Calculated properties

| Compound | Space group | Functional | Result |
|---|---|---|---|
| Na1 Ni4 Sb2 | R3̄m | r2SCAN meta-GGA | ρ 6.81 g/cm³; energy relative to the most stable decomposition products 24 meV per atom; cohesive energy 3.75 eV per atom; DOS at the Fermi level 0.65 per eV per atom |
| RbTlNi3S4 | Fmm2 | r2SCAN+rVV10 | Debye velocity vD 1.64 km/s; maximum sound velocity over all directions 3.99 km/s; lowest elastic wave velocity along any direction 0.97 km/s; polycrystalline acoustic impedance 15.4 MRayl; Cahill–Watson–Pohl κL,min at T = 300 K 0.43 W/m·K |